Computed values

## Zr14Al28C34F (space group R3), no spin
r²SCAN results
heat of formation: -0.6 eV per atom

## NdZnIn (space group P63/mmc)
r²SCAN results
heat of formation: -0.6 eV per atom

## lithium dysprosium tungsten oxide LiDyW<sub>2</sub>O<sub>8</sub> (space group #13)
r²SCAN results
heat of formation: -2.8 eV per atom

## Ru11ReO48 (space group P1)
r²SCAN+rVV10 results
heat of formation: -0.7 eV per atom

## strontium cerium oxide Sr<sub>2</sub>CeO<sub>4</sub> (space group #55)
HSE06 results
heat of formation: -3.1 eV per atom

## tantalum iron germanide Ta<sub>4</sub>FeGe (space group #124)
r²SCAN results
heat of formation: -0.2 eV per atom

## Sc<sub>2</sub>Se<sub>2</sub>S (space group #166)
rev-vdW-DF2 results
heat of formation: -1.8 eV per atom

## Mg2ZnO3 (space group I4/mmm)
r²SCAN results
heat of formation: -2.5 eV per atom